Calculated properties

We ran DFT-PBEsol on randomly distributed Y vacancies in Al3Y (#194) (concentration 25% on the yttrium sublattice, 6.2 per 100 sites overall) (remark: a cell changed shape, which a film might not allow) and found that its typical distance from Y to the nearest Y is 4.03 Å, its typical distance from Y to the nearest Al is 2.96 Å and its typical distance from Al to the nearest Al is 2.73 Å.